Computed values

We ran ωB97M-V//r²SCAN+rVV10 on the reaction O-H* + HfCp(NMe2)3 → O-Hf(C5H5)(NMe2)2* + HNMe2 (HfCp(NMe2)3 = (cyclopentadienyl)tris(dimethylamido)hafnium) at a full inhibitor layer of 1-hexyne (bound by BuCCH + OH* → C6H9* + H2O; 5.0 per nm²) on OH-terminated amorphous HfO2 (6.7 OH nm⁻²) (1.19 nm² supercell) (remark: not checked against measurements; from a constrained structure, not a true saddle; one patch of a glass that a learned potential made) and found that its transition-state energy (relative to the separated reactants) is 6.75 eV, its activation barrier (from the adsorbed state) is 7.71 eV and its shift of the transition-state energy by the inhibitor (inhibited less uninhibited surface, each at its best site) is 8.56 eV.